When the rubidium lithium mercury fluoride Rb3Li2HgF9 in P-3m1 is calculated with r2SCAN shifted to the HSE06 gap, the n∞ is 1.84, the high-frequency dielectric constant is 3.40, the 589 nm refractive index is 2.22, the long-wavelength refractive-index anisotropy is 0.157, the optical birefringence at 589 nm is 0.096 and the energy at which direct absorption first reaches 1 per micrometre is 1.59 eV.
We ran r2SCAN shifted to the HSE06 gap + SOC on PbLi2GeSe4 in I-42m and found that its n∞ is 2.88, its high-frequency dielectric constant is 8.32, its 589 nm refractive index is 3.48, its long-wavelength refractive-index anisotropy is 0.043, its optical birefringence at 589 nm is 0.072 and its energy at which direct absorption first reaches 1 per micrometre is 1.77 eV.
When the strontium lead chloride SrPbCl4 in I4_1/amd is calculated with r2SCAN shifted to the HSE06 gap + SOC, the n∞ is 1.93, the high-frequency dielectric constant is 3.74, the 589 nm refractive index is 1.99, the long-wavelength refractive-index anisotropy is 0.003, the optical birefringence at 589 nm is 0.005 and the Abbe number is 22.
When the cesium rubidium potassium iodide CsRb3K2I6 in C2/m is calculated with r2SCAN+rVV10 shifted to the HSE06 gap, the n∞ is 1.71, the high-frequency dielectric constant is 2.91, the 589 nm refractive index is 1.74, the long-wavelength refractive-index anisotropy is 0.001, the optical birefringence at 589 nm is 0.002 and the Abbe number is 27.
When SnGe2As4 in P-42m is calculated with r2SCAN+rVV10 shifted to the HSE06 gap, the n∞ is 4.01, the high-frequency dielectric constant is 16.1, the 589 nm refractive index is 4.80, the long-wavelength refractive-index anisotropy is 0.083, the optical birefringence at 589 nm is 0.057 and the energy at which direct absorption first reaches 1 per micrometre is 1.09 eV.
We ran r2SCAN+rVV10 shifted to the HSE06 gap on the thallium copper protactinium sulfide Tl2CuPa2S6 in C2/m and found that its n∞ is 2.82, its high-frequency dielectric constant is 7.96, its 589 nm refractive index is 2.94, its long-wavelength refractive-index anisotropy is 0.557, its optical birefringence at 589 nm is 0.519 and its energy at which direct absorption first reaches 1 per micrometre is 0.99 eV.
We ran r2SCAN shifted to the HSE06 gap on the rubidium indium oxide Rb3InO3 in C2/m and found that its n∞ is 1.73, its high-frequency dielectric constant is 3.01, its 589 nm refractive index is 1.78, its long-wavelength refractive-index anisotropy is 0.055, its optical birefringence at 589 nm is 0.065 and its Abbe number is 21.
We ran r2SCAN+rVV10 shifted to the HSE06 gap on Bi5O7F in P-1 and found that its n∞ is 2.26, its high-frequency dielectric constant is 5.12, its 589 nm refractive index is 2.36, its long-wavelength refractive-index anisotropy is 0.097, its optical birefringence at 589 nm is 0.116 and its Abbe number is 18.